Task: estimate the VASP (PBE, half hole) result for the O-bridged dimer structure H$_{2}$N-Si-O-Si-CH$_{3}$.
Answer: N 1s shift 0.09 eV and Si 2p shift of the left atom 1.46 eV

Task: estimate the Quantum ESPRESSO (PBE, equivalent core) result for the +1.5%-strained H$_{2}$N–Si–Si(NH)–Br dimer configuration.
Answer: N 1s shift -0.30 eV

Task: estimate the r2SCAN ΔSCF with a full core hole result for a surface of NC–Si–O–Si(NH)–Br dimers (strain ε = +1.5%).
Answer: N 1s shift -0.84 eV and Si 2p shift of the right atom 1.70 eV

Q: What does VASP (PBE, initial state) give for H2N–Si–Si–H dimers at −1% strain?
A: The N 1s shift is 0.06 eV, the Si 2p shift of the left atom is 0.38 eV and the Si 2p shift of the right atom is 0.03 eV.